At the rev-vdW-DF2//r²SCAN+rVV10 level, the etch step (*Si)SiH3 → *SiH + SiH2(g) (SiH2 leaving) on Si(111) with one H on each top Si atom (simulation cell with a 1.15 nm² cross-section parallel to the surface) (remark: r2SCAN+rVV10 missed its lab check on desorption; a structure isn't fully relaxed) shows a reaction energy (to the separated products) of 2.77 eV. According to ωB97X-D3(BJ), gaseous FeH(CO)4⁺ (singlet, cation of: tetracarbonylhydridoiron) has a largest C-Fe-H angle of 179 degrees. According to transition-state theory on rev-vdW-DF2//r²SCAN+rVV10, bis(ethylcyclopentadienyl)ruthenium adsorbed on a full inhibitor layer of butylphosphonic acid (bound by BuPO3H2 + OH* → PC4H10O3* + H2O; 1.4 per nm²) on amorphous WO3 with 4.1 × 10¹⁴ OH/cm² (model of W native oxide) (cell footprint 1.46 nm²) (remark: not checked against measurements; its electronic state is in doubt; one patch of a glass that a learned potential made; with estimated vibrations) has a Arrhenius activation energy of molecular desorption (250 °C) of 0.86 eV, a log10 of the rate constant of molecular desorption in s⁻¹ (150 °C) of 8.0, a log10 of the rate constant of molecular desorption in s⁻¹ (250 °C) of 10.0 and a log10 of the rate constant of molecular desorption in s⁻¹ (350 °C) of 11.3. According to HSE06 band edges on the r²SCAN+rVV10 line-up, a polar Pca2_1 Hf0.5Zr0.5O2(111) slab between the (0001) faces of two ruthenium electrodes shorted together (cation-ordered monodomain film of 6 cation layers, hcp Ru strained to the film lattice, sharp interfaces, P relative to cubic fluorite, top interface with 1/2 excess N per terminal cation, P toward the bottom electrode) (remark: this method missed its lab check) has an electron barrier (interface that the polarization points away from) of 2.54 eV, an electron barrier (interface that the polarization points toward) of 2.46 eV, a hole barrier (interface that the polarization points away from) of 3.20 eV and a hole barrier (interface that the polarization points toward) of 3.28 eV.